## MgLa2Y (P4mm)
MACE-MPA-0 (machine-learned potential) results
lowest Γ-point phonon frequency excluding acoustic modes (imaginary reported as negative): 61.29 1/cm

## Ru7Ir (P-6m2)
GGA-PBEsol results
elastic stiffness constant C33: 704.1 GPa
elastic stiffness constant C44: 194.3 GPa
ν_VRH: 0.252
longitudinal sound velocity vl (polycrystalline): 6.751 km/s
vt (polycrystal): 3.885 km/s
ΘD (elastic): 540.7 K